At the DFT-HSE06 level, PdCo8 (I4/mmm) (+1% biaxial strain in the (001) plane) (remark: doubtful: it relaxed to a cell whose proportions differ from the given one's by over 8%) shows a computed band gap of 0.00 eV.
According to TM, monoclinic Be3Mg2CdSe6 (C2, monoclinic) has a computed band gap of 2.64 eV.
At the DD-RSH-CAM level, trigonal RbNaTeI6 (P312, trigonal) shows a computed band gap of 3.50 eV.
At the DFT-HSE06 level, hexagonal NiCu2Sn2 (P-6m2, hexagonal) (+3.6% [1-100]/[0001] shear strain) shows a computed band gap of 0.00 eV.
According to r²SCAN+rVV10, cubic Pt7Al (Fm-3m, cubic) (keeping the Ir7Al lattice) has a computed band gap of 0.00 eV.
At the DFT (LDA) level, 3R-MoS2 (R3m, rhombohedral) ((0001) plane strained biaxially by -2.4%) shows a computed band gap of 0.93 eV.
At the DFT-r2SCAN level, In2SnS (I-42d) (+1.5% biaxial strain in the (001) plane) shows a computed band gap of 0.00 eV.
According to evGW0@r²SCAN, Ruddlesden-Popper Ba2SnO4 (I4/mmm) has a computed band gap of 4.81 eV.